Q: What does DFT-r2SCAN give for Ca2Zn4GaSi3 (P-4m2, tetragonal)?
A: The real permittivity ε′ at 633 nm is 13 and the imaginary dielectric function ε_2(633 nm) is 18.

Task: estimate the DFT-r2SCAN result for Fe2Co (Cmcm, orthorhombic).
Answer: real permittivity ε′ at 633 nm -1.1 and imaginary dielectric function ε_2(633 nm) 19

Task: estimate the DFT-r2SCAN result for LaCoNi (P-6m2, hexagonal).
Answer: real permittivity ε′ at 633 nm 0.74 and imaginary dielectric function ε_2(633 nm) 28

Q: What does DFT-r2SCAN give for CuTa4Se8 (P63/mmc, hexagonal)?
A: The real permittivity ε′ at 633 nm is 11 and the imaginary dielectric function ε_2(633 nm) is 3.5.

Q: What does DFT-r2SCAN give for SmPt2Si2 (P4/nmm, tetragonal)?
A: The real permittivity ε′ at 633 nm is -2.0 and the imaginary dielectric function ε_2(633 nm) is 10.

Task: estimate the DFT-r2SCAN result for Mg8Pd2Sn (Imm2, orthorhombic).
Answer: real permittivity ε′ at 633 nm -12 and imaginary dielectric function ε_2(633 nm) 25

Task: estimate the DFT-r2SCAN result for ZrTiRu (Cmcm, orthorhombic).
Answer: real permittivity ε′ at 633 nm 2.0 and imaginary dielectric function ε_2(633 nm) 28

Task: estimate the DFT-r2SCAN result for half-Heusler HoAuPb.
Answer: real permittivity ε′ at 633 nm 13 and imaginary dielectric function ε_2(633 nm) 32

Q: What does DFT-r2SCAN give for La2AgZn2 (P4/mbm, tetragonal)?
A: The real permittivity ε′ at 633 nm is -11 and the imaginary dielectric function ε_2(633 nm) is 18.

Task: estimate the DFT-r2SCAN result for YScPt2 (P4/mmm, tetragonal).
Answer: real permittivity ε′ at 633 nm -6.0 and imaginary dielectric function ε_2(633 nm) 8.9

Q: What does DFT-r2SCAN give for SrMg4In4 (P42/nmc, tetragonal)?
A: The real permittivity ε′ at 633 nm is -16 and the imaginary dielectric function ε_2(633 nm) is 27.

Task: estimate the DFT-r2SCAN result for MoRhPt2 (I-4m2).
Answer: real permittivity ε′ at 633 nm -5.1 and imaginary dielectric function ε_2(633 nm) 63

Task: estimate the DFT-r2SCAN result for Sc4MgCu5 (P4/mmm, tetragonal).
Answer: real permittivity ε′ at 633 nm -4.0 and imaginary dielectric function ε_2(633 nm) 9.1

Task: estimate the DFT-r2SCAN result for Ga5Al (Cmmm, orthorhombic).
Answer: real permittivity ε′ at 633 nm -62 and imaginary dielectric function ε_2(633 nm) 18

Task: estimate the DFT-r2SCAN result for Cu2ZnAl (Pmm2, orthorhombic).
Answer: real permittivity ε′ at 633 nm 4.6 and imaginary dielectric function ε_2(633 nm) 13

Task: estimate the DFT-r2SCAN result for Ca2Au9Zn3 (C222, orthorhombic).
Answer: real permittivity ε′ at 633 nm -15 and imaginary dielectric function ε_2(633 nm) 19